CrPt<sub>6</sub>Pb intermetallic (space group P4/mmm, #123) / LDA / electronic density of states near the Fermi level (within about 0.2 eV): 1.125 states/eV per atom / spin polarization near the Fermi level: 58.72 % / largest atomic spin magnetic moment: 2.471 μB
Fe<sub>6</sub>CoPtNi<sub>4</sub> intermetallic (space group Amm2, #38) / PET-OMat-S (machine-learned potential) / atomic volume: 12 Å3/atom
Cs<sub>2</sub>N<sub>3</sub>Br (space group P4/mbm, #127) / GGA-PBEsol / atomic volume: 27 Å3/atom
Al<sub>2</sub>STe<sub>2</sub> (space group Imm2, #44) / LDA / heat of formation: -0.6 eV atom⁻¹
Pd<sub>6</sub>CuAuIn<sub>2</sub> intermetallic (space group P-1, #2), biaxial ε<sub>∥</sub> = -0.8%, (001) plane / HSEsol+SOC / theoretical E<sub>gap</sub>: 0.0 eV
Ag<sub>3</sub>Ru<sub>4</sub> intermetallic (space group R-3m, #166) / revTPSS / theoretical E<sub>gap</sub>: 0.0 eV
Pb<sub>7</sub>Se<sub>3</sub>Te<sub>4</sub> (space group R-3m, #166), R-3m ordering, 29% unlike pairs / GFN1-xTB (tight binding) / ΔE relative to the R3m configuration: -0.104 meV per atom
CdBeGeO<sub>4</sub> (space group I-4, #82) / TM / hole effective mass (harmonic mean over directions): 1.894 m_0